Calculations on Zn3S4 [Fd-3m] with RPBE yield a density of states within about 0.4 eV of the Fermi energy of 0.724 states/eV per atom.
With GFN1-xTB (tight binding), we obtain for SnGe [P6_3/mmc] an average volume per atom of 21.3 A^3/atom.